Within r2SCAN ΔSCF on r2SCAN+rVV10 geometries, a surface Hf atom (bonded to 6 O; 1.7 Å below the adsorbate-free surface's top heavy atom) beside intact adsorbed O3 on amine-functionalized monoclinic HfO<sub>2</sub>(001) bearing 3.8 bridging NH<sub>2</sub> and 3.8 bridging OH groups per square nanometer (surface coverage 0.95 nm⁻²) (remark: its lab check passed, but had no case like this; the surface is metastable, as it has a lower form; at best metastable, as a reacted form is lower; a bond of the surface opens; less sure for a transition metal in a compound) is found to have a ΔE<sub>B</sub>(Hf 4f7/2) relative to the substrate line of 0.02 eV, a Hf 4f7/2 initial-state shift vs. the substrate line of -0.15 eV and a relaxation contribution to the Hf 4f7/2 chemical shift with respect to the substrate peak of 0.17 eV.